With r2SCAN, we obtain for sulfur diffusing interstitially in ScAl [Pm-3m, no. 221] (highest-lying saddle configuration for diffusion in 3D, sulfur neighboured by 3 Al and 2 Sc, host aluminum dislodged from lattice sites) (remark: rough, from a coarse k-mesh) a relaxation volume of 24.4 Å³.